Simulation summary

* bulk diffusion of In in Cu: RPBE (remark: the same calculation in r2SCAN missed its lab check) sum of migration energy and any defect formation energy 1.47 eV
* the gas-phase ion-pair formation e⁻ + YCl2(OtBu) → YCl2⁻ + OtBu⁺ (rearranged) + e⁻: B2GP-PLYP-D3(BJ)//ωB97X-D3(BJ) (remark: not checked against measurements) thermodynamic threshold energy at 0 K 9.50 eV
* gaseous NiH(dmamp), name: (1-dimethylamino-2-methyl-2-propoxo)hydridonickel: PBE0-D3(BJ)//ωB97X-D3(BJ) (remark: the singlet is spin-contaminated, so the true gap may differ much) ΔE$_{elec}$(singlet − triplet) 0.38 eV
* distorted form of the adsorbate-free c-TaN(100) surface, C atom (in C2H6N; bonded to 3 H and N; one of 2 alike) of reacted Sn(NMe2)4 (split into C6H18N3Sn (on Ta) and C2H6N (on Ta)), surface concentration Γ = 0.65 nm⁻²: RPBE ΔSCF on r²SCAN+rVV10 geometries (remark: not checked against measurements; the thin slab distorts; the surface is metastable, as it has a lower form; the slab is probably too thin, so it may be 0.4 eV off; other products may be lower) Fermi-referenced carbon 1s binding energy plus the adsorbate-free surface's work function, minus the 1s binding energy of carbon bonded to 3 H and N in gaseous Sn(NMe2)4 -1.77 eV
* clean InAs(110), surface As atom (bonded to H and 3 In; 0.4 Å below the adsorbate-free surface's top heavy atom) beside the adsorbed product of the step H2O → OH* + H* (H2O dissociates at a bond to H), surface concentration Γ = 0.64 nm⁻²: r²SCAN+rVV10 (remark: the product may have lower forms) bonded As–H distance 1.51 angstrom, minimum As–In bond length 2.62 angstrom, distance from As to its farthest bonded In neighbor 2.76 angstrom
* YF$_{3}$(010) with a single YF$_{3}$ unit added, reaction Y* + F* + Hhfac(g) → Y(hfac)* + HF(g) at the added Y atom (originally bonded to 6 F), lateral cell area of 1.66 nm²: HSE06-D3(BJ)//r²SCAN+rVV10 (remark: not checked against measurements) ligand-uptake reaction energy -0.56 eV
* the aqueous cleavage of the Si-Si bond of SiH(OH)-SiH2 in the ring SiH(OH)(SiH2)5 (a cluster model of amorphous silicon) by HF, 3 further explicit waters, etchant at 1 mol/L, associative path: ωB97M-V/C-PCM//B3LYP-D4 (remark: this method missed its lab check) relative free energy of the product complex (PC) at 25 °C, with the sum of the isolated reactants set to zero -86.6 kJ mol⁻¹
* non-crystalline In–Ga–Zn oxide with [In]:[Ga]:[Zn] = 1:4:1, O atom (neighbours Ga at 1.92 Å (which has 4 O), In at 2.15 Å (5 O), Ga at 2.18 Å (5 O), In at 2.19 Å (5 O); 2.5 Å from the defect) at an O vacancy (charge +2; the missing O was bonded to 1 In and 2 Ga; nearest metals In at 2.2 Å, Ga at 2.7 Å, Ga at 2.8 Å, In at 3.3 Å and Ga at 3.5 Å), 1 eV broadening, energies calibrated against the measured ZnO peak: r²SCAN with a full core hole (remark: such values missed their lab check; a learned potential made the glass) rising-edge energy at 0.25 Mb in the O K-edge absorption spectrum 531.74 eV, centroid energy of the O K-edge absorption spectrum between 528 and 548 eV 538.67 eV, O K-edge NEXAFS peak position (1st of 4) 533.1 eV, O K-edge absorption peak energy (2nd of 4 peaks) 535.4 eV, O K-edge absorption peak energy (3rd of 4 peaks) 540.4 eV, X-ray absorption peak energy E$_{p}$ (O K edge, 4th of 4 peaks) 547.2 eV
* H_i near the HfO$_{2}$/InP(001) interface with In termination, 1.3 Å into the InP from interface 2, the lower cation-terminated (001) face of InP against HfO2, bonded to 1 O at charge +1, bonded to 1 Hf + 1 In at charge -1: TASK (remark: one site in one model; its depth differs with its charge; the same calculation in HSE06 missed its lab check) effective electron correlation energy, U_eff, of the defect in charge state 0 -2.66 eV
* Si (silicon), Al–N complex (Al$_\text{Si}$–N$_\text{Si}$), charge -1, Cs symmetry, atom: the defect's Al, with 1 N and 3 Si as neighbours: DFT-r2SCAN Einstein wavenumber ν̃_E in the stiffest direction with the remaining atoms held fixed 368 cm^-1, middle principal Einstein frequency of the atom with the rest of the lattice held fixed 314 cm^-1, lowest principal Einstein frequency of the atom with the rest of the lattice held fixed 312 cm^-1
* Si$_{0.5}$Ge$_{0.5}$(100)-(2×1) with one Cl per dimer atom, etch step (*Ge)(*Si)(*SiCl)GeCl + Cl(g) → (*Ge)(*SiCl)GeCl2 + *Si• (Cl• breaking the Ge-Si back bond, from the Ge side), at a site where one Ge atom starts bonded to Cl at 2.16, Si at 2.41, Si at 2.47, Ge at 2.44 Å, 1.22 nm² cell: HSE06-D3(BJ)//r²SCAN+rVV10 with a ωB97M-V cluster correction (remark: not checked against measurements; its electronic state is in doubt; one random arrangement of the alloy; other bonds change too; without the halogen atom's spin-orbit coupling) ΔE$_{rxn}$ (separated reactants → product) -1.11 eV
* amorphous In-Ga-Zn oxide (In:Ga:Zn = 3:2:1), In atom (bonded to 5 O; to 6 O without the defect; 2.14 Å from the defect) at an O vacancy (charge 0; the missing O was bonded to 4 In; nearest metals In at 1.7 Å, In at 2.1 Å, In at 2.1 Å, In at 2.3 Å and Ga at 3.3 Å): DFT-r2SCAN (remark: not checked against measurements; a learned potential made the glass; with the core hole its sign may differ) initial-state In 1s binding energy relative to the average for indium in the defect-free film 0.26 eV, In 1s binding energy shift in the initial-state approximation, relative to the same atom without the defect 0.65 eV
* SiH(CH$_{3}$)$_{3}$(ads) → SiH(CH$_{3}$)$_{2}$(ads) + CH$_{3}$(ads) on Ir(111) at an acac precoverage of 3.1 nm⁻², 1.61 nm² cell, acac: acetylacetonate: harmonic transition-state theory on rev-vdW-DF2 (remark: this method missed its lab check on clean surfaces' barriers; the layer has a lower arrangement that the search missed; the layer rearranges into a lower form than its reference; the search may have missed a lower arrangement of the layer; the barrier may be too low, as DFT didn't follow the whole path; may be too fast, as any rise to the separated fragments isn't counted) log10 of the forward rate constant in s⁻¹ at 200 °C -15.7, log10 of the forward rate constant in s⁻¹ at 300 °C -11.0, log10 of the forward rate constant in s⁻¹ at 400 °C -7.6, common logarithm of the reaction probability per surface collision from the gas phase at 300 °C, layer blocking not included -24.3
* Mo (Im-3m), Cl-H pair (Cl on Mo's site and interstitial H), 108-site supercell, 2.20 Å apart, sharing no host neighbours, H beside 3 Mo: DFT-r2SCAN change in relaxation volume upon pair formation 0.4 Å3, largest displacement among the host lattice atoms 0.09 angstrom, net Bader charge of chlorine -0.79 e, nearest Cl–Mo separation 2.42 angstrom, offset Δr(Cl) from the lattice site 0.69 angstrom, net Bader charge of hydrogen -0.43 e
* ordered Hf$_{0.5}$Zr$_{0.5}$O$_{2}$ (Pc), C–Sr complex (C$_\text{O}$–Sr$_\text{Hf}$), 0 charge state, polar o-phase, Hf and Zr ordered on alternate (001) planes, O site with O–Zr = 2.04–2.16 Å (×2) and O–Hf = 2.13 Å (×1): DFT-r2SCAN (remark: such values missed their lab check) initial-state O 1s core-level binding energy shift relative to the pristine crystal for an atom 3.0 Å from the defect center 0.11 eV, initial-state O 1s core-level binding energy shift relative to the pristine crystal for an atom 3.1 Å from the defect center -0.60 eV, initial-state O 1s core-level binding energy shift relative to the pristine crystal for an atom 3.3 Å from the defect center 0.05 eV, initial-state O 1s core-level binding energy shift relative to the pristine crystal for an atom 3.7 Å from the defect center -0.50 eV, initial-state O 1s core-level binding energy shift relative to the pristine crystal for an atom 3.8 Å from the defect center 0.00 eV, initial-state O 1s core-level binding energy shift relative to the pristine crystal for an atom 4.1 Å from the defect center -0.26 eV
* gaseous HfF4(thf), name: tetrafluoro(tetrahydrofuran)hafnium: binary-encounter-Bethe (BEB) theory on G0W0 levels//ωB97X-D3(BJ) (remark: not checked against measurements) peak electron-impact TICS 19.9 Å², energy of the electron-impact ionisation cross-section maximum 96 eV